[Cu(C5H8NO2)(H2O)4]⁺ in aqueous solution, octahedral, doublet, ligand bound by 1 amine N and 1 carboxyl O; ligand, in any protonation state: L-prolinate / B3LYP-D4/C-PCM with no outer waters / Cu–O(carboxyl) bond length 1.955 Å / Cu-N(amino) bond length 2.009 Å / shortest copper–water bond length 2.059 Å / max. copper–water bond length r(Cu–O_w) 2.450 Å
α-cristobalite SiO2(101) with 2.4 OSiMe3 and 2.4 OH per nm², Si atom (in SiH2; bonded to 2 H, and to C and Si of the surface) of reacted SiH2 (turned into CH5Si (with CH3 from the slab, on Si)), coverage 0.61 per nm² / r2SCAN on r2SCAN+rVV10 geometries (remark: one of several forms of this termination; other products may be lower) / Bader charge on Si in the ground state 1.98 e / net Bader charge of the core-ionized silicon atom, core-hole charge included 0.85 e / Bader electrons gained by the adsorbate upon core-hole creation (overestimates the charge transfer) 1.30
hydrolysis by water of the Si-Si bond of SiH3-SiH3 in aqueous solution (cluster model of silicon), no further explicit waters, etchant at 1 mol/L, direct path with no adduct / ωB97M-V/SMD//B3LYP-D4 (remark: this method missed its lab check; a structure keeps a stray imaginary mode) / free energy of the pre-reaction complex with respect to the isolated reactants at 25 °C 10.6 kJ/mol
amorphous multicomponent oxide with In, Ga and Zn cations in a mole ratio of 3:2:1, In atom (neighbours O at 2.14, 2.15, 2.16, 2.20, 2.45 and 2.51 Å; nearest metal In at 3.17 Å; 2.19 Å from the defect) at an O vacancy (charge +2; the missing O was bonded to 2 In, 1 Ga and 1 Zn; nearest metals Ga at 2.0 Å, In at 2.1 Å, Zn at 2.2 Å, In at 2.2 Å and In at 3.4 Å) / r2SCAN (remark: not checked against measurements; a learned potential made the glass; without the cell's charged background, about 0.2 eV higher per unit of positive charge; with the core hole its sign may differ) / initial-state In 1s core-level shift (CLS) from the mean In binding energy in the defect-free film 0.42 eV / In 1s binding energy shift without final-state effects, relative to the same atom in the absence of the defect 0.44 eV
amorphous multicomponent oxide with In, Ga and Zn cations in a mole ratio of 3:1:1, In atom (bonded to 5 O at 2.04 to 2.21 Å), defect-free, quenched sample 8 / r2SCAN with semicore states (remark: such values missed their lab check, which had only other elements; a learned potential made the glass) / ¹¹⁵In NQCC (C_Q) 93 MHz
Ni2Al3 (P-3m1), N migration by the interstitial mechanism, in the fastest direction, within the (001) plane / r2SCAN+rVV10 + harmonic transition-state theory on rescaled r2SCAN geometries and vibrations (remark: not checked against measurements; the lowest interstitial has a host atom off its site, which may take a high barrier to reach; in the undisturbed crystal it would dissolve less, bind to vacancies more strongly and perhaps move faster; the barrier within one plane is at rougher settings; one hop wasn't confirmed by a DFT saddle, so a barrier may be higher; reaching this path from the most stable site may cost more) / log10 diffusivity (m²/s, T = 100 °C) -17.3 / log10 diffusivity (m²/s, T = 400 °C) -13.1 / log10 diffusivity (m²/s, T = 800 °C) -11.1 / diffusion activation energy Q (from the slope of the Arrhenius plot at 400 °C) 0.70 eV / log10 of the diffusion pre-exponential factor D_0 (m²/s) at 400 °C -7.8
W monomer on Ta(110) with a quarter of the first-layer atoms replaced by Ga / r2SCAN+rVV10 (remark: this method missed its lab check on metal adatoms; the added element's arrangement is assumed) / adsorption energy relative to the free atom (negative = bound) -6.499 eV
gaseous B(NMe3), name: (trimethylamine)boron / binary-encounter-Bethe (BEB) theory on G0W0 levels//ωB97X-D3(BJ) (remark: not checked against measurements) / total electron-impact ionization cross section Q_ion(8 eV) 0.945 Å² / total electron-impact ionization cross section Q_ion(10 eV) 1.93 Å² / total electron-impact ionization cross section Q_ion(12 eV) 2.78 Å² / total electron-impact ionization cross section Q_ion(15 eV) 3.96 Å² / total electron-impact ionization cross section Q_ion(20 eV) 6.74 Å² / total electron-impact ionization cross section Q_ion(30 eV) 10.9 Å²
a-InGaZnO4 obtained at a quenching rate of 270 K ps⁻¹, O atom (bonded to 2 In and 1 Ga; 3.28 Å from the defect) at an O vacancy with one H 3.0 Å away (charge -1; as H on metal; the missing O was bonded to 1 In, 1 Ga and 1 Zn; the metals nearest to the vacant site are Zn at 1.6 Å, In at 2.0 Å, Ga at 2.5 Å, Zn at 3.1 Å and Zn at 3.5 Å) / r2SCAN (remark: such values missed their lab check; a learned potential made the glass; it may ionize in a larger cell; metals trap two of the electrons, and in HSE06 such forms are almost never as stable as charge +1; includes a lasting rearrangement of the glass) / nuclear quadrupole coupling constant C_Q of ¹⁷O 4.26 MHz / EFG asymmetry parameter η 0.25
gas-phase protolysis Nb((CH3)3CN)(N(CH3)2)3 + HI → Nb((CH3)3CN)(N(CH3)2)2I + HN(CH3)2 / ωB97M-V//ωB97X-D3(BJ) (remark: this method missed its lab check on transition metals' reaction enthalpies) / enthalpy change from reactants to products at 298 K -97.1 kJ/mol / Gibbs free energy of the products relative to the reactants at 100 °C and 1 bar -108.9 kJ/mol / Gibbs free energy of the products relative to the reactants at 200 °C and 1 bar -111.7 kJ/mol / Gibbs free energy of the products relative to the reactants at 300 °C and 1 bar -114.2 kJ/mol / Gibbs free energy of the products relative to the reactants at 400 °C and 1 bar -116.6 kJ/mol
atomic O adsorbed on Ru(0001) precovered with 1.3 hfac per nm², 1.59 nm² cell, hfac: hexafluoroacetylacetonate / optB88-vdW//rev-vdW-DF2 (remark: the same calculation in rev-vdW-DF2 missed its lab check on clean surfaces; the clean surface's cell may differ in width) / E_ads − E_ads(clean surface), positive if weaker -0.07 eV
monoclinic ZrO2 (P21/c), Ca on Zr's site next to Ta on Zr's site, charge -2, spin 1/2, about C1 symmetry, nucleus: Zr with 7 O at 2.07 to 2.27 Å, 3.46 Å from the atom with the most spin / DD-PBE0 on HSE06 geometries (remark: hardly checked against measurements for such a metal; the isotropic part lacks core polarization) / ⁹¹Zr dipolar hyperfine term T (A∥ = a_iso + 2T) -0.60 MHz
Au (Fm-3m), Ca migration by the vacancy mechanism, on Au's site, paired with a vacancy of Au / optB86b-vdW on r2SCAN geometries (remark: the same calculation in r2SCAN missed its lab check on differences between solutes) / Q with thermal equilibrium vacancies 1.02 eV / Q at fixed vacancy concentration 0.40 eV
Ti(0001) with 3.4 Cl per nm² on its terrace, etch step *TiCl2 + *Cl → TiCl3(g) (the Ti is an adatom, and takes Cl from the terrace), 1.19 nm² cell / RPBE//r2SCAN+rVV10 (remark: not checked against measurements; its electronic state is in doubt; r2SCAN+rVV10's magnetism here may be an artefact) / E_rxn to the adsorbed product state 0.52 eV / ΔE_rxn with the product adsorbed in its lowest-energy form found 0.21 eV
triclinic Ge4SeS3 (P-1, No. 2), point defect Sb_Ge, an ordered alloy, on the 2i site with 3 S neighbours at a mean 2.44 Å / DD-RSH-CAM (remark: this method missed its lab check) / transition level ε(+1/-1) measured from the VBM 1.19 eV / transition level ε(+1/-1) measured down from the CBM 0.38 eV
CoH(PF3)4* → CoH(PF3)3* + PF3* on Cl-precovered (6.4 nm⁻²) Co/Si-terminated CoSi(100), 1.56 nm² cell / harmonic transition-state theory on optB88-vdW//rev-vdW-DF2 (remark: the same calculation in rev-vdW-DF2 missed its lab check on clean surfaces' barriers; may be too fast, as any rise to the separated fragments isn't counted) / log10 of the forward rate coefficient in s⁻¹ at 200 °C 0.2 / log10 of the forward rate coefficient in s⁻¹ at 300 °C 2.4 / log10 of the forward rate coefficient in s⁻¹ at 400 °C 4.0 / log10(s_r) at 300 °C, with s_r the reactive sticking coefficient without blocking by the layer -9.3
cadmium telluride, point defect F_Te, charge -1, atom: F with 2 Cd at 2.21 to 2.22 Å, part of the defect / r2SCAN ΔSCF (remark: such values missed their lab check, which had only other elements) / F 1s core-level binding energy shift relative to substitutional F on the Te site in charge state +1 -0.73 eV / initial-state component of the F 1s XPS chemical shift, referenced to fluorine substituting for tellurium in the +1 charge state -0.52 eV / final-state relaxation contribution to the F 1s BE shift (reference: F on the Te sublattice at charge +1) -0.21 eV
bare (001) surface of the monoclinic polymorph of WO3, ordered monolayer of the thiol C6HF5S (R-SH → RS* + H*, R = pentafluorophenyl, H* on a surface anion) / r2SCAN+rVV10 on rev-vdW-DF2 geometries (remark: not checked against measurements; a small difference, which magnifies errors; at one density or more, protons moved, so the layer isn't quite the equation's product) / energy change per molecule added on taking the packing density from 1.84 to 3.69 per nm² (negative if energy is released) -1.1 eV
Co (P63/mmc), (20-21) surface, unreconstructed, terrace ending in a close pair of planes, vicinal to (10-11), lowest-energy edge termination in PBEsol, whose least coordinated atom is Co with 8 neighbours / RPBE on rescaled PBEsol geometries (remark: not checked against measurements) / E_vac − E_F 4.54 eV; vs measured: Co (hcp, P63/mmc): work function 5 eV
the aqueous reaction H2O + H16GeOSi9 (SMILES [OH][Ge]12[SiH2][SiH]3[SiH2][SiH]([SiH2][SiH]([SiH2]3)[SiH2]1)[SiH2]2) → H18GeO2Si9 (SMILES [OH][Ge]1([OH])[SiH2][SiH]2[SiH2][SiH]([SiH3])[SiH2][SiH]([SiH2]2)[SiH2]1), undissociated molecules at 1 mol/L in pure water, no explicit solvent / LC-ωPBE-D3(BJ)/SMD//B3LYP-D4 (remark: checked against only a few measurements) / ΔG at 25 °C 24.2 kJ/mol
Mn-substituted ZnO in the rocksalt structure (Mn cation-site fraction 4.17%), stress-free, one quasi-random Zn46Mn2O48 cell / r2SCAN+rVV10 / volume per cation site 19.34 Å^3 / total spin moment of the supercell, FM-initialized 10 Bohr magnetons
aqueous Ga-N scission with the HF/H3O⁺ pair as the etchant (Ga(NH2)2(NH3)-NHGa(NH2)2(NH3) cluster for GaN), 3 further explicit waters, etchant at 1 mol/L, its parts already together, a path on which the metal first binds the new group / LC-ωPBE-D3(BJ)/SMD//B3LYP-D4 (remark: this method missed its lab check; includes the metal's uptake of water; the metal may hold too few waters; forms with a further bridge, which can be much lower, were left out) / free energy of the pre-reaction complex with respect to the isolated reactants at 25 °C -309.8 kJ/mol / relative Gibbs energy of TS1 (Ga-F formation, 25 °C, separated reactants taken as zero) -283.6 kJ/mol / G(intermediate) − G(separated reactants) at 25 °C (bond intact, new non-aqua ligand on the metal) -327.9 kJ/mol / ΔG‡(TS2) with respect to the separated reactants for Ga–N bond scission at 25 °C -259.7 kJ/mol / ΔG_PC relative to isolated reactants (T = 25 °C) -335.2 kJ/mol
5-atom Al cluster on clean TiSi2(001) in the C54 structure, lowest form found, unreacted with the surface / PBEsol (remark: the same calculation in r2SCAN+rVV10 missed its lab check; the thin slab distorts; the surface is metastable, as it has a lower form) / formation energy per metal atom (reference: bulk metal) -0.03 eV / per-atom atomisation energy of the adsorbed cluster into gas-phase atoms, leaving the clean slab 3.84 eV / energy cost of dividing into two surface-bound clusters with 3 and 2 atoms 0.31 eV
freestanding (100)-oriented nonpolar Pbcn Hf0.5Zr0.5O2 thin film with a thickness of 6 cation layers, indexed on a 4.9 × 5.7 × 5.2 Å cell, Hf and Zr in alternate planes, with 1 × (O replaced by NH) on each face per 30 Å² cell / one-shot HSE06 on r2SCAN+rVV10 orbitals and geometries (remark: not checked against measurements; it may have no barrier to the lower form; sensitive to the arrangement of H; only metastable; the k-mesh can miss a band edge) / EA (bulk band edge, mean of both faces) 1.15 eV